Relaxed structures from a DFT study of the ligand transfer F* + GaCl3 → Cl* + GaFCl2, which hands Cl to a top Si atom (originally bonded to 3 O and 1 F) on amorphous SiO2 with 4.1 F per nm²

They can include metastable forms and reference structures, such as a clean host or a free molecule. Learned potentials proposed many of the starting structures, and made any amorphous part.

A slab (Cl3F6GaH6O54Si29), relaxed in r2SCAN+rVV10 with the first 43 atoms held:
99
Lattice="12.0481 0 0 -0.1842 12.0409 0 0 0 27.5" pbc="T T F"
H 6.495 8.504 6
H 1.397 2.37 6.221
H 5.891 4.253 6.189
H 11.44 11.547 6.235
O 0.269 11.591 6.618
O 0.771 2.226 6.933
O 8.161 3.645 7.092
H 10.633 4.226 7.212
Si 6.606 3.958 7.436
Si 6.571 8.685 7.449
Si 0.771 0.764 7.654
O 7.192 10.182 7.743
H 2.94 4.14 7.884
Si 9.444 3.98 8.027
O 5.941 2.668 8.148
O 7.549 7.546 8.092
O 5.076 8.57 8.086
O 2.237 0.405 8.21
O 6.488 5.182 8.481
O 9.145 0.083 8.704
O 11.695 0.874 8.784
O 9.067 5.368 8.81
O 3.884 10.753 8.875
O 9.703 2.679 8.951
Si 7.654 6.183 8.968
Si 7.948 10.878 9
Si 3.326 0.06 9.347
Si 10.2 1.178 9.301
Si 2.994 4.342 9.335
Si 4.285 9.267 9.312
Si 5.335 2.545 9.649
O 8.806 9.659 9.647
O 4.435 1.199 9.654
O 2.707 5.875 9.705
O 2.968 8.441 9.835
O 4.384 3.811 9.963
O 1.833 3.47 10.075
O 6.863 11.426 10.101
O 7.36 6.45 10.524
O 5.329 9.28 10.562
Si 2.962 7.071 10.73
O 2.308 11.819 10.685
O 6.532 2.605 10.753
O 10.299 1.1 10.918
Si 9.235 9.622 11.229
O 11.58 3.34 11.369
O 4.438 6.926 11.378
Si 1.145 3.295 11.518
O 8.935 3.236 11.627
O 9.222 8.064 11.608
O 10.674 10.254 11.603
Si 7.013 11.511 11.712
Si 10.337 2.444 11.845
O 1.737 7.095 11.786
Si 7.986 7.058 11.887
Si 5.263 8.246 11.857
Si 7.55 2.478 11.968
O 7.839 0.889 12.127
O 1.617 1.887 12.132
O 8.085 10.369 12.109
Si 2.105 0.347 12.16
O 1.54 4.545 12.467
O 6.701 7.851 12.482
O 5.605 11.354 12.48
O 11.439 6.128 12.672
O 0.686 11.507 12.738
Si 1.012 6.039 12.783
O 8.697 6.006 12.889
O 4.362 8.858 13.04
Si 11.341 10.738 13.013
O 3.424 0.305 13.101
O 10.455 2.074 13.405
O 7.022 2.954 13.416
Si 10.136 6.085 13.646
Si 4.664 11.881 13.707
O 11.66 9.424 13.91
O 10.243 11.588 13.854
O 1.456 6.415 14.283
Cl 4.663 5.455 14.377
O 5.672 0.987 14.483
Si 9.957 0.965 14.468
F 10.22 4.767 14.501
O 10.194 7.351 14.648
Si 4.22 9.13 14.617
Si 6.977 1.918 14.671
O 8.372 1.092 14.806
O 4.369 10.721 14.795
O 2.788 8.603 15.132
Si 11.117 8.568 15.166
F 5.349 8.426 15.447
Si 1.751 7.433 15.476
F 10.727 1.2 15.813
F 6.748 2.76 15.975
O 0.358 8.041 15.999
F 10.251 9.454 16.122
Cl 2.546 3.2 16.183
Ga 3.986 4.742 16.269
F 2.41 6.534 16.624
Cl 5.041 5.224 18.015

A slab (Cl3F6GaH6O54Si29), relaxed in r2SCAN+rVV10 with the first 43 atoms held:
99
Lattice="12.0481 0 0 -0.1842 12.0409 0 0 0 27.5" pbc="T T F"
H 6.495 8.504 6
H 1.397 2.37 6.221
H 5.891 4.253 6.189
H 11.44 11.547 6.235
O 0.269 11.591 6.618
O 0.771 2.226 6.933
O 8.161 3.645 7.092
H 10.633 4.226 7.212
Si 6.606 3.958 7.436
Si 6.571 8.685 7.449
Si 0.771 0.764 7.654
O 7.192 10.182 7.743
H 2.94 4.14 7.884
Si 9.444 3.98 8.027
O 5.941 2.668 8.148
O 7.549 7.546 8.092
O 5.076 8.57 8.086
O 2.237 0.405 8.21
O 6.488 5.182 8.481
O 9.145 0.083 8.704
O 11.695 0.874 8.784
O 9.067 5.368 8.81
O 3.884 10.753 8.875
O 9.703 2.679 8.951
Si 7.654 6.183 8.968
Si 7.948 10.878 9
Si 3.326 0.06 9.347
Si 10.2 1.178 9.301
Si 2.994 4.342 9.335
Si 4.285 9.267 9.312
Si 5.335 2.545 9.649
O 8.806 9.659 9.647
O 4.435 1.199 9.654
O 2.707 5.875 9.705
O 2.968 8.441 9.835
O 4.384 3.811 9.963
O 1.833 3.47 10.075
O 6.863 11.426 10.101
O 7.36 6.45 10.524
O 5.329 9.28 10.562
Si 2.962 7.071 10.73
O 2.308 11.819 10.685
O 6.532 2.605 10.753
O 10.299 1.1 10.918
Si 9.237 9.622 11.227
O 11.581 3.339 11.366
O 4.436 6.925 11.381
Si 1.146 3.297 11.519
O 8.936 3.235 11.627
O 9.22 8.065 11.61
O 10.679 10.254 11.595
Si 7.016 11.51 11.711
Si 10.338 2.444 11.844
O 1.731 7.099 11.779
Si 7.982 7.059 11.888
Si 5.26 8.247 11.858
Si 7.55 2.478 11.969
O 7.84 0.889 12.125
O 1.621 1.889 12.134
O 8.09 10.37 12.109
Si 2.11 0.349 12.16
O 1.537 4.552 12.464
O 6.696 7.851 12.485
O 5.61 11.348 12.482
O 11.428 6.127 12.656
O 0.693 11.505 12.737
Si 1.001 6.045 12.773
O 8.689 6.005 12.889
O 4.353 8.856 13.04
Si 11.346 10.737 13.005
O 3.431 0.305 13.101
O 10.462 2.075 13.403
O 7.026 2.949 13.421
Si 10.132 6.08 13.64
Si 4.67 11.878 13.708
O 10.252 11.588 13.848
O 11.655 9.418 13.899
O 1.432 6.44 14.273
O 5.678 0.983 14.488
Si 9.968 0.964 14.465
F 10.222 4.761 14.492
Cl 4.577 5.362 14.463
O 10.193 7.344 14.643
Si 4.215 9.128 14.618
Si 6.987 1.912 14.676
O 8.382 1.08 14.798
O 4.373 10.717 14.796
O 2.78 8.61 15.139
Si 11.102 8.572 15.157
F 5.337 8.408 15.442
Si 1.729 7.451 15.471
F 10.74 1.2 15.808
Cl 1.952 3.327 15.891
F 6.778 2.74 15.988
O 0.342 8.061 16.002
F 10.224 9.461 16.099
Ga 3.612 4.602 16.209
F 2.371 6.533 16.619
Cl 4.608 4.668 18.055

A slab (Cl3F6GaH6O54Si29), relaxed in r2SCAN+rVV10 with the first 43 atoms held:
99
Lattice="12.0481 0 0 -0.1842 12.0409 0 0 0 27.5" pbc="T T F"
H 6.495 8.504 6
H 1.397 2.37 6.221
H 5.891 4.253 6.189
H 11.44 11.547 6.235
O 0.269 11.591 6.618
O 0.771 2.226 6.933
O 8.161 3.645 7.092
H 10.633 4.226 7.212
Si 6.606 3.958 7.436
Si 6.571 8.685 7.449
Si 0.771 0.764 7.654
O 7.192 10.182 7.743
H 2.94 4.14 7.884
Si 9.444 3.98 8.027
O 5.941 2.668 8.148
O 7.549 7.546 8.092
O 5.076 8.57 8.086
O 2.237 0.405 8.21
O 6.488 5.182 8.481
O 9.145 0.083 8.704
O 11.695 0.874 8.784
O 9.067 5.368 8.81
O 3.884 10.753 8.875
O 9.703 2.679 8.951
Si 7.654 6.183 8.968
Si 7.948 10.878 9
Si 3.326 0.06 9.347
Si 10.2 1.178 9.301
Si 2.994 4.342 9.335
Si 4.285 9.267 9.312
Si 5.335 2.545 9.649
O 8.806 9.659 9.647
O 4.435 1.199 9.654
O 2.707 5.875 9.705
O 2.968 8.441 9.835
O 4.384 3.811 9.963
O 1.833 3.47 10.075
O 6.863 11.426 10.101
O 7.36 6.45 10.524
O 5.329 9.28 10.562
Si 2.962 7.071 10.73
O 2.308 11.819 10.685
O 6.532 2.605 10.753
O 10.299 1.1 10.918
Si 9.237 9.622 11.227
O 11.583 3.338 11.371
O 4.435 6.925 11.383
Si 1.148 3.298 11.52
O 8.936 3.235 11.628
O 9.22 8.065 11.61
O 10.678 10.256 11.592
Si 7.016 11.51 11.711
Si 10.338 2.444 11.846
O 1.73 7.102 11.777
Si 7.983 7.059 11.888
Si 5.26 8.246 11.858
Si 7.55 2.478 11.969
O 7.84 0.889 12.124
O 1.627 1.891 12.135
O 8.089 10.37 12.109
Si 2.11 0.349 12.16
O 1.54 4.556 12.461
O 6.697 7.851 12.484
O 5.61 11.348 12.483
O 11.431 6.126 12.663
O 0.691 11.508 12.735
Si 1.004 6.047 12.774
O 8.691 6.005 12.89
O 4.351 8.854 13.041
Si 11.345 10.739 13.003
O 3.429 0.301 13.102
O 10.458 2.074 13.405
O 7.026 2.95 13.421
Si 10.132 6.082 13.643
Si 4.669 11.877 13.709
O 10.249 11.586 13.846
O 11.656 9.419 13.895
O 1.441 6.446 14.271
O 5.674 0.986 14.486
Si 9.962 0.96 14.465
F 10.222 4.765 14.498
Cl 4.558 5.306 14.528
O 10.191 7.348 14.644
Si 4.22 9.126 14.619
Si 6.985 1.912 14.676
O 8.376 1.074 14.795
O 4.377 10.715 14.797
O 2.791 8.605 15.152
Si 11.102 8.576 15.155
F 5.351 8.405 15.432
Si 1.73 7.453 15.474
F 10.731 1.195 15.811
Cl 1.815 3.356 15.853
F 6.78 2.737 15.99
O 0.343 8.066 15.999
F 10.225 9.467 16.097
Ga 3.512 4.563 16.233
F 2.354 6.528 16.629
Cl 4.456 4.558 18.108
